gaseous RuCp(CO)2, name: dicarbonyl(cyclopentadienyl)ruthenium by ωB97M-V//ωB97X-D3(BJ) (remark: not checked against measurements) -> vertical ionization energy 7.17 eV, adiabatic ionization energy 6.78 eV, vertical electron affinity 1.27 eV, adiabatic electron affinity 1.72 eV, anion vertical detachment energy 2.22 eV
otherwise H-covered 4H-SiC(000-1), reaction H(g) + SiH3* → SiH2* + H2(g) (abstraction by a radical) at a surface C atom, a neighbouring C bears H, 0.98 nm² cell by HSE06-D3(BJ)//r2SCAN+rVV10 with a ωB97M-V cluster correction (remark: not checked against measurements) -> adsorption energy before reaction (negative if bound) -0.02 eV, reaction energy (from the separated reactants to the separated products) -0.54 eV, reaction energy (from the separated reactants to the adsorbed products, before desorption) -0.59 eV, desorption energy of the gaseous product 0.05 eV